Within PBEsol on r²SCAN geometries, an Cu atom dissolved interstitially in amorphous Ti37Al27C36 (seeded in the largest open-volume sites and relaxed, site-averaged) (remark: not checked against measurements; a learned potential made the glass) is found to have a dissolution energy relative to bulk Cu of -0.26 eV.